DFT results

Formula; Space group; Case; Method; Result
tetragonal AlFO3Sr2; P4/nmm; T/K = 300; r2SCAN; "median speed (heat carriers along the best direction) 2.8 km/s; median lifetime (heat carriers along the best direction) 5.4 ps"
orthorhombic ErISe; Pmmn; T/K = 600; r2SCAN+rVV10; "median speed (heat carriers along the worst direction) 0.80 km/s; median lifetime (heat carriers along the worst direction) 8.5 ps"